Computed values

DFT (PBEsol) gives LiICl2 (space group P63/mmc) (at 2 GPa) an electron effective mass m* of 0.46 m_e.
HSE06 hybrid DFT gives Li2GeF6 (lithium hexafluorogermanate) (space group P321) (remark: doubtful: it includes the strain energy of another functional's geometry) an E_f of -2.86 eV atom⁻¹.
HSE06 hybrid DFT predicts that Ni6PdIr2Fe3 (space group Pmm2) (-1.2% (001) biaxial strain) has a magnetic moment of 1.39 μ_B/atom.
DFT (PBEsol) predicts that ScSeF (space group P63mc) has a volumetric mass density of 4.588 g/cm^3, a mean NN distance of 2.357 angstrom, a lattice parameter along the a axis of 3.698 angstrom, a c of 8.734 angstrom and an average distance from the Sc site to its 3 nearest neighbors of 2.205 angstrom.